Computed values

NaLi2LuP2 [P-3m1] was studied in r²SCAN, where its average electron effective mass equals 0.45 m₀.
Within HSE06, HfGeN2O [I4mm] is found to have an E_f of -1.27 eV atom⁻¹.